Calculated properties

HfSiC2 (space group P3m1)
functional: GW (G0W0@PBE)
computed band gap: 1.56 eV

cryolite-type sodium hexafluoroscandate
functional: PBE
computed band gap: 7.19 eV

La2AlTaO7 (space group Cmmm, no. 65)
functional: HSE06
computed band gap: 1.95 eV

PbB2SiO6 (space group R-3)
functional: PBE
computed band gap: 4.43 eV

SnSi2O6 (space group C222, no. 21)
functional: RPBE
computed band gap: 3.70 eV

MnZnO2 (space group P3m1), +3% biaxial strain in the (0001) plane, other dimensions held
functional: PBEsol
computed band gap: 0.00 eV

ordered Cd0.75Hg0.25S0.5Se0.5 (space group Cm, no. 8)
functional: PBE
computed band gap: 0.30 eV

ordered Sn0.5Ge0.5 (space group Fmmm, no. 69), under +1.5% shear between [010] and [100]
functional: PBE
computed band gap: 0.00 eV